[PW6B95-D3(BJ)//ωB97X-D3(BJ)] the gas-phase ligand exchange Cu(P(CH3)3)(acac) + BH3 → CuH(P(CH3)3) + BH2OC(CH3)(CHC(CH3)(O)), acac: acetylacetonate (remark: not checked against measurements): enthalpy barrier at 298 K with respect to the free reactants on the singlet potential energy surface = 8.3 kJ/mol